Simulation summary

RPBE//rev-vdW-DF2 run on surface step RhF* + H* → Rh* + HF* on RhAl(110) terminated by both Al and Rh (remark: this method puts whole depositions too far uphill) finished: reaction energy (each species adsorbed separately) = 0.36 eV